r²SCAN+rVV10 gives a substitutional Bi impurity at the Mo site in ordered W0.5Mo0.5Se2 (P-1) (sublattice concentration 1/4) (remark: doubtful) a total magnetization of the cell of 1.002 μ_B.
PBE+D3 gives a two-dimensional crystal of α-tin(II) oxide (1-layer slab) an ionization energy of 5.37 eV. Experiment gives SnO (P4/nmm) an ionisation energy of 4.65 eV (film, p-type, measured in air, photoelectron spectroscopy in air).